Simulation summary

According to r2SCAN+D3(BJ), an atomically thin sheet of monoclinic ordered HfS₁.₆Se₀.₄ (space group C2/m, monoclinic) (1-layer) has an EA of 5.02 eV.

At the HSE12 level, selenium-site iodine (next to 2 Mg) in orthorhombic BaCa₂MgSe₄ (barium calcium magnesium selenide) (space group Cmcm, orthorhombic) (12.5% I doping) shows a calculated max. energy gap near EF of 2.559 eV, a calculated gap between the highest occupied and lowest unoccupied levels of 0.234 eV, a net spin magnetic moment per cell of 0.999 μB and a largest atomic spin magnetic moment of 0.068 μB.

At the r2SCAN+rVV10 level, tin-site bismuth in cubic Ba₂ZrSnO₆ (barium zirconium tin oxide) (space group Fm-3m, cubic) (substitution level 1/4) (remark: doubtful) shows a net spin magnetic moment per cell of 0.407 μB and a largest atomic spin magnetic moment of 0.077 μB.

At the PBEsol level, orthorhombic ordered VMoGe₁.₅Si₂.₅ (space group Amm2, orthorhombic) shows a density of states within about 0.4 eV of the Fermi energy of 0.358 states/eV per atom.